{"formula": "CrO3", "sg": "Ama2, no. 40", "xc": "r2SCAN+rVV10", "F_vib(50 K) [meV atom⁻¹]": 80, "F_vib(100 K) [meV atom⁻¹]": 77, "F_vib(200 K) [meV atom⁻¹]": 64, "F_vib(298 K) [meV atom⁻¹]": 44, "F_vib(600 K) [meV atom⁻¹]": -50, "F_vib(1000 K) [meV atom⁻¹]": -227}
{"formula": "ZnMnFe4O8", "sg": "F-43m, no. 216", "xc": "r2SCAN+U", "F_vib(50 K) [meV atom⁻¹]": 65, "F_vib(100 K) [meV atom⁻¹]": 64, "F_vib(200 K) [meV atom⁻¹]": 56, "F_vib(298 K) [meV atom⁻¹]": 41, "F_vib(600 K) [meV atom⁻¹]": -42, "F_vib(1000 K) [meV atom⁻¹]": -207}
{"formula": "ZnS2O6F2", "sg": "P-3, no. 147", "xc": "r2SCAN+rVV10", "F_vib(50 K) [meV atom⁻¹]": 92, "F_vib(100 K) [meV atom⁻¹]": 90, "F_vib(200 K) [meV atom⁻¹]": 79, "F_vib(298 K) [meV atom⁻¹]": 63, "F_vib(600 K) [meV atom⁻¹]": -20, "F_vib(1000 K) [meV atom⁻¹]": -180}
{"formula": "Tb2O(SeO3)2", "sg": "P4_2/ncm, no. 138", "xc": "r²SCAN", "F_vib(50 K) [meV atom⁻¹]": 64, "F_vib(100 K) [meV atom⁻¹]": 63, "F_vib(200 K) [meV atom⁻¹]": 52, "F_vib(298 K) [meV atom⁻¹]": 34, "F_vib(600 K) [meV atom⁻¹]": -59, "F_vib(1000 K) [meV atom⁻¹]": -237}